At the optB88-vdW level, an iodine dopant on a tellurium site (I_Te) (site 3 of 4) in Zn2HgSeTe2 (Cm) (I doping level: 12.5%) shows a calculated gap between filled and empty levels of 0.000 eV.

According to hybrid DFT (HSE06), GaKH (C2/m) (remark: doubtful: the run may have ended in a false, metastable or unconverged electronic or spin state) has a calculated gap between filled and empty levels of 0.044 eV.